Task: estimate the PET-MAD corrected by r2SCAN, by classical dynamics result for Ca2LaSbO6 (P21/c) (remark: an upper limit).
Answer: log10 O self-diffusivity (or upper limit) in MD simulations with a DFT-corrected force field at T = 1200 K and 2% O-site vacancy concentration -6.15 cm²/s and log₁₀ of the 1200 K O ionic conductivity σ (O vacancy fraction 2%, may be an upper limit) -1.26 log₁₀ of S/cm

Q: What does PET-MAD corrected by r2SCAN, by classical dynamics give for Sr2GaSbO6 (Fm-3m) (element: O, temperature: 1200, vacancies: 2)?
A: The log10 O self-diffusivity (or upper limit) in MD simulations with a DFT-corrected force field at T = 1200 K and 2% O-site vacancy concentration is -7.09 cm²/s, the log₁₀ of the 1200 K O ionic conductivity σ (O vacancy fraction 2%, may be an upper limit) is -1.68 log₁₀ of S/cm and the activation energy for O diffusion with 2% O vacancies from MD with a DFT-corrected potential is 0.60 eV.